1. Ti₂CrRh [P4/mmm]: r2SCAN meta-GGA d ln μ/d ln V of the magnetic moment μ 3.44, bulk modulus of elasticity 167 GPa